Crystal & Space group & Case & Theory & Remark & Result \\
\hline
orthorhombic CoRhAs & Pnma & (210) face, As termination above Rh & r2SCAN meta-GGA & - & shift of the outer As atoms toward the vacuum, relative to the slab midplane -0.01 Å \\
triclinic LiGeSe2 & P-1 & vacant Se site, most favourable growth environment for this defect, position 2i, (x, y, z) = (0.24, 0.02, 0.75) & r2SCAN with HSE06 band edges & further charges may be stable & defect formation energy at mid-gap 0.42 eV \\
monoclinic La4Al2O9 & P2_1/c & vacant O site, atomic position 4e: 0.43, 0, 0.11 & r2SCAN with HSE06 band edges & further charges may be stable & unpaired electron count at charge +2 0.00; unpaired electron count at charge +1 1; unpaired electron count at charge 0 0.00 \\
rhombohedral CaCrF6 & R-3 & (0001) face, half a plane of Ca termination above 3 F & r2SCAN+U & - & occupied surface-state energy referenced to the valence band top 0.65 eV; mean in-plane tensile surface stress -0.3 N/m \\
CuZn2AlS4 & I-42m & (001) surface, ending in half a plane of Zn over 2 S & r2SCAN meta-GGA & - & mean in-plane tensile surface stress -0.3 N/m \\
orthorhombic Ba2MgBiSb & Cmc2_1 & C-for-Bi substitution & HSE06 hybrid DFT & - & (0/−1) charge transition level above the VBM 0.68 eV; (0/−1) charge transition level below the CBM 0.52 eV \\
orthorhombic BeGeN2 & Pna2_1 & interstitial Ge & r2SCAN with HSE06 band edges & further charges may be stable & (−1/−3) charge transition level above the VBM 4.50 eV; (−1/−3) charge transition level below the CBM 0.53 eV \\
α-AgAlO2 & - & Sr-for-Ag substitution & r2SCAN with HSE06 band edges & - & (+1/0) charge transition level above the VBM 2.73 eV; (+1/0) charge transition level below the CBM 0.07 eV \\